Simulation summary

## Ti2CoH6 (space group Fm-3m)
DFT-r2SCAN results
density: 4.48 g/cm3
cohesive energy per atom: 3.38 eV/atom
DOS at E_F: 0.329 per eV per atom

## Na2VO2 (space group C2/m)
DFT-r2SCAN results
density: 3.10 g/cm3
cohesive energy per atom: 4.34 eV/atom
DOS at E_F: 0.353 per eV per atom

## CaCuO₂ (calcium copper oxide) (space group Cmcm)
DFT-PBEsol results
density: 4.57 g/cm3

## ScCo₂ intermetallic (space group Fd-3m)
DFT-r2SCAN results
density: 6.60 g/cm3
signed distance to the hull of all other phases (positive above): -49 meV/atom
cohesive energy per atom: 4.77 eV/atom
DOS at E_F: 0.98 per eV per atom

## Ca3Ni7Ge2 (space group R-3m)
DFT-r2SCAN results
density: 6.22 g/cm3
signed distance to the hull of all other phases (positive above): 50 meV/atom
cohesive energy per atom: 4.17 eV/atom
DOS at E_F: 0.46 per eV per atom

## thallium calcium chloride (space group Pm-3m)
DFT-r2SCAN results
density: 3.83 g/cm3
signed distance to the hull of all other phases (positive above): 48 meV/atom
cohesive energy per atom: 3.71 eV/atom
lab value: TlCaCl3 (phase not stated): density = 3.77 g/cm³

## U₃Fe₂C₅ (uranium iron carbide) (space group I4/mmm)
DFT-r2SCAN results
density: 11.82 g/cm3
signed distance to the hull of all other phases (positive above): 43 meV/atom
cohesive energy per atom: 6.54 eV/atom
DOS at E_F: 0.90 per eV per atom

## RuAsP (space group Pmn2₁)
DFT-r2SCAN results
density: 7.30 g/cm3
signed distance to the hull of all other phases (positive above): 6 meV/atom
cohesive energy per atom: 4.75 eV/atom
lab value: RuAsP (loellingite, Pnnm): density = 7.41 g/cm³ (298 K)

## monoclinic WO2 (space group P21/c)
DFT-r2SCAN results
density: 10.77 g/cm3
signed distance to the hull of all other phases (positive above): 7 meV/atom
cohesive energy per atom: 6.64 eV/atom
DOS at E_F: 0.13 per eV per atom
lab value: density = 10.8 g/cm³, cohesive energy = 6.71 eV per atom (heats of formation)

## Nd3GaO6 (space group Cmc21)
DFT-HSE06 results
density: 6.67 g/cm3

## Li2TlBi (space group Fm-3m)
DFT-PBE results
density: 7.67 g/cm3
signed distance to the hull of all other phases (positive above): -8 meV/atom
cohesive energy per atom: 2.32 eV/atom
DOS at E_F: 0.01 per eV per atom

## MgFe₃B₈O₁₆ (space group C2)
r2SCAN+U results
density: 3.94 g/cm3

## MnO (space group P63/mmc)
r2SCAN+U results
density: 4.64 g/cm3
lab value: MnO (Fm-3m): density = 5.39 g/cm³ (single crystal, 298 K)

## FeCoIr₂ intermetallic (space group Pmma)
DFT-r2SCAN results
density: 15.92 g/cm3
signed distance to the hull of all other phases (positive above): 47 meV/atom
cohesive energy per atom: 5.98 eV/atom
DOS at E_F: 0.60 per eV per atom

## CaBiO₂I (space group I4mm)
r2SCAN+rVV10 results
density: 6.44 g/cm3
signed distance to the hull of all other phases (positive above): 11 meV/atom
cohesive energy per atom: 4.42 eV/atom

## CeRu3Si2 (space group Cccm)
DFT-r2SCAN results
density: 8.60 g/cm3
signed distance to the hull of all other phases (positive above): 76 meV/atom
cohesive energy per atom: 6.08 eV/atom
DOS at E_F: 1.08 per eV per atom

## BaSnP2S6 (space group P21)
r2SCAN+rVV10 results
density: 3.46 g/cm3
signed distance to the hull of all other phases (positive above): 8 meV/atom
cohesive energy per atom: 4.03 eV/atom

## FeGe3O8 (space group P2/m)
r2SCAN+U results
density: 5.81 g/cm3

## NaCl-type ThGe
DFT-r2SCAN results
density: 8.95 g/cm3
signed distance to the hull of all other phases (positive above): -155 meV/atom
cohesive energy per atom: 5.82 eV/atom
DOS at E_F: 0.24 per eV per atom
lab value: density = 9.15 g/cm³ (NaCl type, pycnometry)

## Tl₂PtS₂ (thallium platinum sulfide) (space group Immm)
r2SCAN+rVV10 results
density: 9.29 g/cm3
cohesive energy per atom: 3.84 eV/atom
DOS at E_F: 0.075 per eV per atom

## manganese metavanadate (space group I4₁22)
DFT-PBE results
density: 1.28 g/cm3
cohesive energy per atom: 5.86 eV/atom

## ThTiCl₈ (thorium titanium chloride) (space group C2)
r2SCAN+rVV10 results
density: 3.32 g/cm3
signed distance to the hull of all other phases (positive above): 78 meV/atom
cohesive energy per atom: 4.34 eV/atom

## KCaAs (potassium calcium arsenide) (space group Pnma)
r2SCAN+rVV10 results
density: 2.85 g/cm3
cohesive energy per atom: 3.11 eV/atom

## CsW₂Cl₇ (cesium tungsten chloride) (space group P4₂/mmc)
r2SCAN+U results
density: 4.68 g/cm3